First-principles data

* Ba$_{2}$SrCdS$_{4}$ (Cmmm, #65): DFT-LDA CBM effective mass 0.20 m_e
* Hf$_{3}$Si$_{4}$C$_{7}$ (R3m, #160): HSE CBM effective mass 0.66 m_e
* FrFeF$_{6}$ (R-3m, #166): r²SCAN (remark: doubtful: two programs disagree under PBEsol) CBM effective mass 6.33 m_e
* AgLiMgO2 (C2/m): vdW-DF-cx CBM effective mass 0.34 m_e
* CsMgAs (P4/nmm): GGA-PBEsol CBM effective mass 0.38 m_e
* Sc$_{4}$GaAl$_{3}$N$_{8}$ (R3m, #160): r2SCAN+D3(BJ) CBM effective mass 0.41 m_e
* BiCuO$_{2}$ (P6$_{3}$/mmc, #194): r²SCAN CBM effective mass 0.41 m_e
* Mg4HfSnO8 (F-43m): MGGAC CBM effective mass 0.37 m_e
* PbHg3ZnS5 (R3m): HSE12s+SOC CBM effective mass 0.15 m_e
* In$_{3}$GaGe$_{4}$O$_{14}$ (R-3m, #166): r2SCAN+D3(BJ) CBM effective mass 0.23 m_e
* Na$_{2}$BaO$_{2}$ (P-3m1, #164): DFT-LDA CBM effective mass 0.35 m_e
* CdHg2STe2 (P3m1): rMGGAC CBM effective mass 0.09 m_e
* ZnHfN$_{2}$ (I-42d, #122): WC CBM effective mass 0.58 m_e
* Ba3InN3 (P63/m): r²SCAN CBM effective mass 0.26 m_e
* Pb$_{3}$S$_{2}$Br$_{2}$ (C2/m, #12): rSCAN CBM effective mass 0.33 m_e
* ZnPbSSe (P-6m2, #187): r2SCAN+rVV10 CBM effective mass 0.34 m_e